layer of adsorbed SiCl on Si-terminated ZrSi2(021) (lattice parameters c < a < b), 0.92 nm² cell by rev-vdW-DF2 => work function (8.7 per nm²) 5.25 eV, mean Bader charge per adsorbate (8.7 per nm²) -0.17 e, work function (9.8 per nm²) 5.55 eV, mean Bader charge per adsorbate (9.8 per nm²) -0.13 e
amorphous In-Ga mixed oxide with a molar In-to-Ga ratio of 2:1, O atom (bonded to 3 Ga; 3.56 Å from the defect) at an O vacancy (charge 0; the missing O was bonded to 3 In and 1 Ga; nearest metals In at 1.7 Å, In at 2.0 Å, Ga at 2.2 Å, In at 2.7 Å and Ga at 3.3 Å) by HSE06 on r2SCAN geometries (remark: such values missed their lab check; a learned potential made the glass; includes a lasting rearrangement of the glass) => quadrupole coupling C_Q of ¹⁷O 5.81 MHz
bare RuAl(110), surface Al atom (bonded to 6 Ru and 4 Al, and to I of the adsorbate; level with the adsorbate-free surface's top heavy atom) beside reacted SiH2I2 (split into SiH (on Ru), H (on Ru), I (on Ru) and I (on Al and Ru)), coverage 1.00 per nm² by r2SCAN+rVV10 (remark: other products may be lower) => shortest bond length Al-Ru 2.54 Å, longest bond length Al-Ru 2.62 Å, shortest bond length Al-Al 2.92 Å, longest bond length Al-Al 2.97 Å, bond length Al-I (to the adsorbate) 2.98 Å
amorphous InGaZnO4, O atom (bonded to 2 In and 1 Ga; 3.31 Å from the defect) at an O vacancy holding one H (charge -1; as H on metal; the missing O was bonded to 2 In and 1 Zn; nearest metals In at 1.9 Å, Zn at 2.2 Å, In at 2.2 Å, Ga at 3.3 Å and Ga at 3.6 Å) by DFT-r2SCAN (remark: such values missed their lab check; a learned potential made the glass; it may ionize in a larger cell; metals trap two of the electrons, and in HSE06 such forms are almost never as stable as charge +1; includes a lasting rearrangement of the glass) => quadrupole coupling C_Q of ¹⁷O 3.39 MHz, field-gradient asymmetry η 0.54
gaseous SiH3(NHtBu), name: (tert-butylamino)silane by ωB97X-D3(BJ) => Hirshfeld charge on the Si atom 0.33 e, Hirshfeld charge on each lone H on the central Si -0.08 e, Hirshfeld charge on the tert-butylamido ligand -0.06 e
amorphous In-Ga-Zn-O (In:Ga:Zn = 4:1:1), In atom (bonded to 4 O; 3.55 Å from the defect) at interstitial H (charge -1; as H on metal; nearest metals In at 1.8 Å, In at 2.0 Å, In at 2.4 Å, In at 3.2 Å and In at 3.6 Å) by LAK on r2SCAN geometries (remark: such values missed their lab check, which had only other elements; a learned potential made the glass; the structure isn't a minimum in HSE06; usually not the lowest form at this charge; includes a lasting rearrangement of the glass) => quadrupole coupling C_Q of ¹¹⁵In -259 MHz
gaseous Si(vinyl)3, name: trivinylsilicon by binary-encounter-Bethe (BEB) theory on Hartree-Fock orbitals with an ωB97M-V threshold (remark: not checked against measurements) => total electron-impact ionization cross section at 8 eV 0.350 Å², total electron-impact ionization cross section at 10 eV 0.798 Å², total electron-impact ionization cross section at 12 eV 1.60 Å², total electron-impact ionization cross section at 15 eV 3.63 Å², total electron-impact ionization cross section at 20 eV 7.33 Å², total electron-impact ionization cross section at 30 eV 12.8 Å²
bare monoclinic WO3(001), ordered monolayer of the thiol C10H5F17S (R-SH → RS* + H*, R = 1H,1H,2H,2H-perfluorodecyl, H* on a surface anion) by r2SCAN+rVV10 on rev-vdW-DF2 geometries (remark: not checked against measurements; a small difference, which magnifies errors; at one density or more, protons moved, so the layer isn't quite the equation's product) => reaction energy per added molecule (on going from 1.84 to 3.69 per nm², negative if favourable) -1.8 eV
amorphous HfO2 (6.7 F nm⁻²), etch step *HfF5 + HCl(g) → *HfF5-Cl + H (on 1 O) (HCl splitting its H-Cl bond), at a site where one Hf atom starts bonded to F at 1.89, F at 2.06, F at 2.09, F at 2.15, F at 2.16, O at 1.96 Å, 1.19 nm² cell by transition-state theory on r2SCAN+rVV10 (remark: not checked against measurements; one patch of a glass that a learned potential made; one site of one small amorphous model; the surface is metastable, as it has a lower form) => log10 of the rate of crossing the barrier in s⁻¹ (from the gas at 1 Torr, per free site, 25 °C) 3.8, log10 of the rate of crossing the barrier in s⁻¹ (from the gas at 1 Torr, per free site, 250 °C) 3.1, log10 of the rate of crossing the barrier in s⁻¹ (from the gas at 1 Torr, per free site, 600 °C) 2.9, log10 of the rate constant of crossing the barrier in s⁻¹ (from the adsorbed state, 25 °C) 7.0, log10 of the rate constant of crossing the barrier in s⁻¹ (from the adsorbed state, 250 °C) 8.9, log10 of the rate constant of crossing the barrier in s⁻¹ (from the adsorbed state, 600 °C) 9.9
a-SiO2 slab with 4.1 surface OH per nm², reaction O-H* + Si(OH)(OtBu)3 → O-Si(OH)(OtBu)2* + tBuOH (Si(OH)(OtBu)3 = tris(tert-butoxy)(hydroxy)silane), 1.45 nm² cell by r2SCAN+rVV10 (remark: one patch of a glass that a learned potential made; the slab has a lower form) => H-O distance at the transition state (a bond that the reaction forms) 1.02 Å, Si-O distance at the transition state (a bond that the reaction forms) 2.08 Å, O-H distance at the transition state (a bond that the reaction breaks) 1.52 Å, Si-O distance at the transition state (a bond that the reaction breaks) 1.79 Å, lower bound on the transition state's imaginary frequency 168 cm-1
elemental silicon-I, Pt_Si-As_Si, charge 0, spin 1/2, about Cs symmetry by r2SCAN on HSE06 geometries => net spin on all the As atoms 0.01 electrons, net spin on all the Pt atoms 0.22 electrons, net spin on all the Si atoms 0.77 electrons
polar Pca2₁ ZrO2 containing Mg on 3.12% of cation sites together with compensating O-site vacancies on 1.56% of O sites, (111) film at +1% biaxial strain, one quasi-random Zr31MgO63 cell, uniform polarization reversal through the tetragonal structure by HSE06 on r2SCAN+rVV10 geometries (remark: not checked against measurements) => switching barrier 26.4 meV per formula unit
gaseous Mo(PhEt)(CO)2, name: dicarbonyl(ethylbenzene)molybdenum by ωB97M-V//ωB97X-D3(BJ) (remark: not checked against measurements) => vertical ionization energy 6.78 eV, adiabatic ionization energy 6.48 eV, vertical electron affinity 0.80 eV, adiabatic electron affinity 1.02 eV, anion vertical detachment energy 1.25 eV
oxygen-vacancy–hydrogen complex near the interface of an amorphous HfO2 film on amorphous In2O3, 1.0 Å into the amorphous HfO2 from interface 1 by DFT-r2SCAN (remark: one site in one model; one charge is only metastable; the passivant doesn't stay bonded at the defect; a nearby site is lower; a lower state of another sort isn't counted; its depth differs with its charge; the same calculation in HSE06 missed its lab check) => transition level above valence band of amorphous In2O3 (+3/+1) 1.84 eV
zincblende AlN with 8.33% Lu cation substitution, stress-free, one quasi-random Al44Lu4N48 cell by r2SCAN+rVV10 => volume per cation site 21.67 Å³
gas-phase reaction AlMeCl2(PMe3) → AlMeCl2 + PMe3 by a collision-limit estimate on ωB97M(2)//PBE0-D3(BJ) (remark: not checked against measurements) => log10 of an upper bound on the high-pressure rate constant in s⁻¹ (200 °C) 4.7, log10 of an upper bound on the high-pressure rate constant in s⁻¹ (300 °C) 7.1, log10 of an upper bound on the high-pressure rate constant in s⁻¹ (400 °C) 8.7